compound, case, method, remark, result
substitutional W on the Ni site at the NiSi(010)/Si(001) interface, sheet concentration of 0.84×10¹⁴ atoms/cm², r2SCAN, an idealized interface; this method failed its lab check, segregation energy (from the interior of NiSi) -0.48 eV; shift of the electron barrier (doped less clean) 0.03 eV
Zr in place of Ni at the interface of NiSi2(110) on Si(110), 1.59×10¹⁴ per cm², HSE06, another sort of site lies lower; an idealized interface; the same calculation in r2SCAN failed its lab check, segregation energy (from the interior of NiSi2) -1.19 eV; shift of the electron barrier (doped less clean) -0.20 eV